First-principles data

transition-state theory on r²SCAN+rVV10 run on amorphous SiO2 with 4.1 OH per nm², carrying the product of O-H* + Mo(PhEt)2 → O-Mo(PhEt)(PhEt·H)*, reaction Mo(PhEt)(PhEt·H)* + H2 → MoH(PhEt)(PhEt·H)* + H* (with that H on an atom that held the fragment), 1.45 nm² cell, gas at 10 Pa (remark: not checked against measurements; a lower path may exist; a structure isn't fully relaxed; one patch of a glass that a learned potential made; the precursor's own reaction is doubtful; the saddle covers only part of the step; the slab has a lower form) finished: Arrhenius activation energy of the reaction from the adsorbed state at 250 °C = 1.08 eV, log10(A / s⁻¹) for the reaction from the adsorbed state at 250 °C = 11.3, log10 of the rate constant from the adsorbed state in s⁻¹ at 250 °C = 0.9, log10 of the gross forward rate per site in s⁻¹ at 250 °C, not corrected for the reverse reaction = -6.8
transition-state theory on r²SCAN+rVV10 run on bare W(110) surface, reaction HfCp(NMe2)3 → C11H22HfN3* + H* (by C-H scission; HfCp(NMe2)3 = (cyclopentadienyl)tris(dimethylamido)hafnium) at a full inhibitor layer of thiophene (bound by thiophene → C4H4S*; 2.7 per nm²), in-plane cell area 1.48 nm², pressure of the gas 10 Pa (remark: not checked against measurements; with estimated vibrations) finished: Arrhenius activation energy of the reaction from the adsorbed state at 250 °C = 1.00 eV, log10(A / s⁻¹) for the reaction from the adsorbed state at 250 °C = 8.2, log10 of the rate constant from the adsorbed state in s⁻¹ at 250 °C = -1.5, log10 of the reaction probability per surface collision at 250 °C = -11.7
transition-state theory on r²SCAN+rVV10 run on amorphous HfO2 with 6.7 OH per nm², reaction O-H* + Hf(NO3)4 → O-Hf(NO3)3* + HNO3, 1.19 nm² cell, gas at 10 Pa (remark: this method missed its lab check on sticking probabilities; a lower, reacted state exists; one patch of a glass that a learned potential made) finished: Arrhenius activation energy of the reaction from the adsorbed state at 250 °C = 0.99 eV, log10(A / s⁻¹) for the reaction from the adsorbed state at 250 °C = 13.1, log10 of the rate constant from the adsorbed state in s⁻¹ at 250 °C = 3.5, common logarithm of the rate coefficient for the reverse process (per second) at 250 °C = 9.6, log10 of the reaction probability per surface collision at 250 °C = 0.0
transition-state theory on HSE06-D3(BJ)//r²SCAN+rVV10 run on NH2/NH-terminated amorphous Si3N4 (4.3 NH2/nm², 4.3 NH/nm²), reaction C5H9O2* + H2O → tBuCOOH + OH* at a full inhibitor layer of pivalic acid (bound by tBuCOOH + NH2* → C5H9O2* + NH3; 3.4 per nm²), in-plane cell area 1.16 nm², pressure of the gas 10 Pa (remark: r2SCAN+rVV10 missed its lab check on layers' densities and losses; a higher saddle may lie on the way; its edge-sharing tetrahedra may be unusually reactive; one patch of a glass that a learned potential made; the slab has a lower form) finished: Arrhenius activation energy of the reaction from the adsorbed state at 250 °C = 1.01 eV, log10 of the rate constant from the adsorbed state in s⁻¹ at 250 °C = 1.6, common logarithm of the rate coefficient for the reverse process (per second) at 250 °C = -4.1, log10 of the reaction probability per surface collision at 250 °C = -12.5
transition-state theory on optB88-vdW//r²SCAN+rVV10 run on bare Ru(0001) surface, reaction Hf(NMe2)4 → C8H23HfN4* + H* (by C-H scission; Hf(NMe2)4 = tetrakis(dimethylamido)hafnium) at a full inhibitor layer of trimethylamine (bound by NMe3 → C3H8N* + ½ H2; 3.2 per nm²), less one molecule per cell,, in-plane cell area 1.57 nm², pressure of the gas 10 Pa (remark: not checked against measurements; with estimated vibrations) finished: Arrhenius activation energy of the reaction from the adsorbed state at 250 °C = 0.68 eV, log10 of the rate constant from the adsorbed state in s⁻¹ at 250 °C = 2.0, common logarithm of the rate coefficient for the reverse process (per second) at 250 °C = 7.2, log10 of the reaction probability per surface collision at 250 °C = -6.8
transition-state theory on HSE06-D3(BJ)//r²SCAN+rVV10 run on non-crystalline Al2O3 with 7.2 surface OH groups per square nanometer, reaction O-H* + MoCl5 → O-MoCl4* + HCl at a full inhibitor layer of bis(dimethylamino)dimethylsilane (bound by SiMe2(NMe2)2 + H* → SiC4H12N* + C2H7N; 1.8 per nm²), less one molecule per cell,, in-plane cell area 1.11 nm², pressure of the gas 10 Pa (remark: not checked against measurements; one patch of a glass that a learned potential made; the slab has a lower form; with estimated vibrations) finished: Arrhenius activation energy of the reaction from the adsorbed state at 400 °C = 0.49 eV, log10 of the rate constant from the adsorbed state in s⁻¹ at 400 °C = 9.5, common logarithm of the rate coefficient for the reverse process (per second) at 400 °C = 7.3, log10 of the reaction probability per surface collision at 400 °C = 0.0
transition-state theory on r²SCAN+rVV10 run on pristine TiN(100), reaction RuCp2 → C10H9Ru* + H* (by C-H scission, with the H going to the surface's N; RuCp2 = bis(cyclopentadienyl)ruthenium) at a full inhibitor layer of pyridine (bound by pyridine → C5H4N* + ½ H2; 4.5 per nm²), in-plane cell area 1.78 nm², pressure of the gas 10 Pa (remark: not checked against measurements; from a constrained structure, not a true saddle; with estimated vibrations) finished: Arrhenius activation energy of the reaction from the adsorbed state at 250 °C = 3.86 eV, log10(A / s⁻¹) for the reaction from the adsorbed state at 250 °C = 12.8, log10 of the rate constant from the adsorbed state in s⁻¹ at 250 °C = -24.4, log10 of the reaction probability per surface collision at 250 °C = -35.7